1. RbErZnSe3 [Cmcm], Cu on Zn's site: the study of a defect (r²SCAN+rVV10, against HSE06's band edges, with one trapped carrier's self-interaction removed) defect formation energy at mid-gap under the most favorable growth conditions -0.55 eV
2. Pt4Cu3Sn [I4/mmm], (101) surface, slab: large: DFT (r2SCAN) H adsorption energy (r2SCAN) -0.693 eV
3. cubic HfRh₃B(110) slab [Pm3̄m]: DFT (r2SCAN) surface energy γ 2.35 J m-2
4. triclinic BaLaZnRuO₆ [P1]: DFT (r2SCAN) bulk modulus 151 GPa
5. orthorhombic Ba₃AlP₃ [Cmce]: DFT (r2SCAN) r2SCAN high-frequency relative permittivity 7.77
6. tetragonal Ti₃Si₂ [P4/mbm]: DFT (r2SCAN) Wulff shape elongation 1, flatness of the Wulff polyhedron 1.04, weighted surface energy of the Wulff shape 2.207 J m-2, 5 nm particle formation energy -0.534 eV/atom, sphericity of the Wulff shape 0.96
7. cubic Y₃Sc₂Ga₃O₁₂ [Ia3̄d], gap: HSE06, wavelength: 589, thickness: 500: an independent-particle absorption spectrum (r²SCAN, shifted to HSE06's gap) computed offset of the absorption edge above E_g 0.02 eV, RI at 589 nm 1.93, optical anisotropy Δn (589 nm) 0.000; vs measured: refractive index 1.92 (garnet, at 1064 nm)
8. SiO2 [Cm]: DFT (r2SCAN) formation energy from the elements -3.00 eV/atom; vs measured: SiO2 (phase not stated): formation enthalpy -217.5 kcal/mol (298 K, rotating bomb calorimetry)
9. triclinic CoAl₇Ru₈O₃₂ [P1̄]: DFT (r2SCAN) bulk modulus 234 GPa
10. PtPb2 [I4/mcm], compare: mixture: BEEF-vdW against the same mixture relaxed again (remark: relaxed again to a volume 9% larger than its try's) ΔE vs. competing-phase mixture (BEEF-vdW) 16 meV atom⁻¹
11. triclinic Ba₇BiTi₂₀O₃₆ [P1]: r²SCAN+U average volume per atom 12.5 Å^3/atom
12. hexagonal SmMgPd [P6̄2m], interstitial H: DFT (r2SCAN) (remark: 4f moments left out) binding energy for single-H insertion 0.33 eV, volume change on inserting one H atom 3.7 Å³, difference in total cell magnetic moment (with minus without one interstitial H atom) 0.00 μB
13. cubic Pb₈Ti₇VO₂₄ [Pm3̄m]: hybrid DFT (HSE06) formation energy from the elements -2.28 eV/atom
14. rhombohedral Hf₂Nb₂C₃ [R3̄m]: DFT (r2SCAN) bulk modulus 238 GPa
15. V6SiSb [Pm-3]: DFT (r2SCAN) formation energy from the elements -0.37 eV/atom
16. trigonal Hf₂(CN₂)N₂ [P3̄m1], gap: HSE06, wavelength: 589, thickness: 500: DFT (r2SCAN) computed Kane energy parameter of the lowest vertical band-to-band transition 0.03 eV
17. tetragonal Fe₁₄GaSi [P4/mmm]: DFT (r2SCAN) ρ 7.63 g/cc, ΔE vs. competing phases 64 meV atom⁻¹, cohesive energy per atom 4.59 eV/atom, density of states at the Fermi level 0.49 per eV per atom
18. tetragonal Sr₄In₂N [I4₁/amd]: r²SCAN+rVV10 computed VBM–CBM gap 0.00 eV
19. hexagonal Ba₃Te₂O₉ [P6₃/mmc], Nb on the Te site: r²SCAN, against HSE06's band edges acceptor CTL w.r.t. VBM 1.39 eV, deepest defect level measured from the nearest band edge 1.39 eV, defect PL peak position 1.73 eV, classical capture barrier 0.54 eV
20. orthorhombic Sb₂TeS₂(100) slab [Pnma]: r²SCAN+rVV10 surface energy γ 0.17 J m-2
21. Sr3Al2O6 [I4/mmm]: hybrid DFT (HSE06) computed direct band gap 3.90 eV, ρ 4.85 g/cc, ΔE vs. competing phases 56 meV atom⁻¹; vs measured: Sr3Al2O6 (Pa-3): band gap 6.3 eV
22. orthorhombic HfZr₂N [Cmc2₁], interstitial Zn: DFT (r2SCAN) binding energy for single-Zn insertion -1.62 eV, voltage for inserting one zinc atom -0.81 V, volume change on inserting one Zn atom 19.0 Å³, difference in total cell magnetic moment (with minus without one interstitial Zn atom) 0.00 μB
23. tetragonal W₁₆N [P4/mmm], spin-paired calculation: DFT (r2SCAN) formation energy from the elements 0.09 eV/atom
24. monoclinic CsLaP₂S₆ [P2₁/c]: PBEsol, at the excited state's structure energy depth of the 5d state of trivalent cerium below the conduction-band edge 0.70 eV
25. triclinic ordered CuIn₀.₅Al₀.₅SeS [P1]: DFT (r2SCAN) average volume per atom 21.3 Å^3/atom
26. CaFeO(AsO4) [C2/c]: r²SCAN+U formation energy from the elements -2.15 eV/atom
27. monoclinic CuPdF₄ [C2/m]: DFT (r2SCAN) formation energy from the elements -1.62 eV/atom
28. monoclinic Sc₆O₅(101̄) slab [C2/m]: RPBE (remark: on (10−1), next to Sc) dissociative adsorption barrier of gas-phase H₂ (RPBE) 0.598 eV, H₂ dissociation TS energy (RPBE) 0.60 eV, RPBE dissociative adsorption energy of H₂ (adjacent fragments) -0.49 eV
29. tetragonal ordered Sn₀.₂₅Ge₀.₅Si₀.₂₅ [I4̄2d], Ga on the Ge site: a hydrogen-like model (on r²SCAN's band mass) (remark: a hydrogen-like estimate) acceptor CTL w.r.t. VBM 0.01 eV, deepest defect level measured from the nearest band edge 0.01 eV
30. cubic Hf₃SiO₈ [P4̄3m]: DFT (r2SCAN) shear modulus G 99 GPa, modulus of elasticity 263 GPa
31. CaHg3 [P63/mmc]: r²SCAN+rVV10 formation energy from the elements -0.46 eV/atom; vs measured: formation enthalpy -180 kJ/mol (298 K, Knudsen effusion mass spectrometry)
32. rhombohedral ordered Ga₀.₅Al₀.₅Sb [R3m]: QSGW smallest direct gap from quasiparticle self-consistent GW 1.38 eV